Simulation summary

reaction AlCl3* → AlCl2* + Cl* on Al-terminated γ-TiAl(110) precovered with 8.8 Cl per nm², 1.37 nm² cell by optB88-vdW//rev-vdW-DF2 (remark: the same calculation in rev-vdW-DF2 missed its lab check on clean surfaces' barriers; the layer has a lower arrangement that the search missed; the surface itself rearranges; the layer rearranges into a higher form than its reference, and a lower one may exist; the search may have missed a lower arrangement of the layer; may include a further rebuilding of the surface; the layer is metastable; only an estimate, as no saddle converged) => energy of the activated complex relative to the reactant in the gas phase 0.60 eV, change in transition-state energy from the clean surface, with both energies relative to the gas 2.36 eV
reaction Al(iPr-amd)(C2H5)2* → Al(iPr-amd)(C2H5)* + C2H5* on Al-terminated NiAl(100), iPr-amd: N,N'-diisopropylacetamidinate by rev-vdW-DF2 (remark: this method missed its lab check) => energy of the activated complex relative to the reactant in the gas phase -1.87 eV
wurtzite ZnO, P-for-O substitution, net spin 0 μB at charge +1 and 1 μB at charge 0 by HISS (remark: one charge is never the lowest (negative U); this method missed its lab check) => charge-state transition level (+1/0) referenced to the VBM 1.68 eV, donor ionization energy (+1/0) 1.78 eV
theta-Al2O3 (C2/m, #12), Si-for-Al substitution paired with a Si-for-Al substitution, charge +1, spin 1/2, on the Al site with 4 O at a mean 1.77 Å and the Al site with 4 O at a mean 1.77 Å, about Cs symmetry, nucleus: Al with 6 O at 1.86 to 2.06 Å, 3.43 Å from the atom with the most spin, mean of 2 alike by PBEsol on HSE06 geometries (remark: this charge is never the stable one) => aluminum-27 nuclear quadrupole coupling eQV_zz/h 3.65 MHz, integrated spin magnetization in the atom's Voronoi volume 0.008 electrons
the reaction AlCl* → Al* + Cl* on Al/Rh-terminated RhAl(110) precovered with 4.9 AlCl per nm², 1.01 nm² cell by rev-vdW-DF2 (remark: this method puts whole depositions too far uphill; an adsorbed state may be short-lived) => reaction energy at infinite separation of the adsorbed species 1.31 eV
an N vacancy near the interface of Al2SiO5 on GaN(0001), 0.8 Å into the GaN from interface 2, the N face, (000-1), of GaN against Al2SiO5, total charge +1, reaction: among the atoms of the N vacancy + H2, a step that breaks Ga-H and Si-H and forms Ga-H and Si-H by r2SCAN + transition-state theory with a kT/h prefactor (remark: one path at one site in one model; a more direct path may be much lower; not checked against measurements) => log10 kf (kf in s⁻¹, ZPE-corrected) at 125 °C 1.2, log10 kf (kf in s⁻¹, ZPE-corrected) at 400 °C 6.2, zero-point-corrected log10 of the reverse reaction rate in s⁻¹ at 125 °C 1.2, zero-point-corrected log10 of the reverse reaction rate in s⁻¹ at 400 °C 6.2
(Nd, Al) co-substituted perovskite BaTiO3 (3 Nd on Ba sites and 3 Al on Ti sites per 8 formula units), one quasi-random cell, stress-free, space group P1, pseudocubic axes a ≤ b ≤ c by r2SCAN+rVV10 (remark: this method missed its lab check; the cell is polar, so this may be a frozen ferroelectric's response) => frequency of the soft mode polarized along a 154 cm⁻¹, b-axis soft-mode frequency 47 cm⁻¹, soft-mode frequency along the c axis 64 cm⁻¹, soft-mode share of the a-axis lattice permittivity 0.23, relative weight of the soft mode in the phonon part of the permittivity (E ∥ b) 0.45, c-axis soft-mode contribution normalized to the c-axis ionic dielectric constant 0.37
zinc-blende SiGe (F-43m), Sn on Ge's site next to interstitial H, an ordered alloy, charge 0, spin 1/2, about C3v symmetry by DD-PBE0 on HSE06 geometries (remark: this charge is never the stable one; sensitive to the k-mesh) => N↑ − N↓ summed over all Ge atoms 0.34 electrons, N↑ − N↓ summed over all H atoms 0.04 electrons, N↑ − N↓ summed over all Si atoms 0.43 electrons, N↑ − N↓ summed over all Sn atoms 0.19 electrons